- TlMnScSe$_{3}$ (space group No. 63): r2SCAN+rVV10 net spin moment 0.00 μ_B/atom
- Ba$_{2}$ScTcO$_{6}$ (space group No. 12): r2SCAN Ba 5d partial density of states at the Fermi level per eV per Ba atom 0.031, Sc 3d partial density of states at the Fermi level per eV per Sc atom 0.035, Tc 4d partial density of states at the Fermi level per eV per Tc atom 0.94, O 2p partial density of states at the Fermi level per eV per O atom 0.11
- Mo$_{6}$PtGe (space group No. 200): r2SCAN plasma frequency ω$_{p}$ 3.48 eV, Fermi-surface rms average of v$_{F}$ 3.74 ×10⁵ m/s, product of electrical resistivity ρ and carrier mean free path λ 17.3 ×10⁻¹⁶ Ω m²
- Sr$_{2}$RhPd$_{4}$Sn$_{3}$ (space group No. 115): r2SCAN number of electrons in occupied 4d states per Rh atom 8.5, normalized first moment of the occupied Rh 4d projected density of states about E$_{F}$ -1.60 eV, number of electrons in occupied 4d states per Pd atom 9.4, normalized first moment of the occupied Pd 4d projected density of states about E$_{F}$ -3.24 eV, number of electrons in occupied 5s states per Sn atom 1.5, normalized first moment of the occupied Sn 5s projected density of states about E$_{F}$ -7.68 eV
- Cs$_{6}$SBr$_{4}$ (space group No. 167): r2SCAN+rVV10 shortest Cs–S bond length 3.22 Å, shortest Cs–Br bond length 3.62 Å
- Mn$_{3}$Cr$_{3}$Ti$_{2}$O$_{16}$ (space group No. 1): r2SCAN+U average Bader volume per Mn atom 6.7 Å^3, average Bader volume per Cr atom 6.9 Å^3, average Bader volume per Ti atom 6.9 Å^3, average Bader volume per O atom 12.4 Å^3
- Pt3Si (space group C2/m): r2SCAN real part ε$_{1}$ of the complex permittivity for 633 nm light 4.9, imaginary relative permittivity (2nk) at 633 nm 29
- FrNiNbO$_{2}$F$_{4}$ (space group No. 5): r2SCAN+U electron band mass 2.00 mₑ
- TiSiTe (space group No. 129): r2SCAN+rVV10 plasma frequency ω$_{p}$ 3.26 eV, Fermi-surface rms average of v$_{F}$ 5.38 ×10⁵ m/s, product of electrical resistivity ρ and carrier mean free path λ 26.0 ×10⁻¹⁶ Ω m², min. plasma freq. 1.22 eV, ħω_p (max) 3.90 eV, product of bulk resistivity and mean free path (ρ$_{0λ}$) along the optimal axis 18.6 ×10⁻¹⁶ Ω m²
- Sr2Au3Zn4Bi (space group P-4m2): r2SCAN Sr 4d partial density of states at the Fermi level per eV per Sr atom 0.61, Au 5d partial density of states at the Fermi level per eV per Au atom 0.048, Zn 3d partial density of states at the Fermi level per eV per Zn atom 0.005, Bi 6s partial density of states at the Fermi level per eV per Bi atom 0.029, Bi 6p partial density of states at the Fermi level per eV per Bi atom 0.28
- CHN$_{5}$O$_{3}$ (space group No. 9): r2SCAN+rVV10 shortest H–O bond length 1.02 Å, shortest N–O bond length 1.22 Å, N–N nearest-neighbor distance 1.31 Å, shortest C–N bond length 1.32 Å
- Cs$_{2}$VH$_{4}$F$_{10}$ (space group No. 14): r2SCAN+U shifted to the HSE06 gap index of refraction for c-polarized light (589 nm) 1.44, n$_{b}$(589 nm) 1.46, refractive index at 589 nm normal to the bc plane 1.50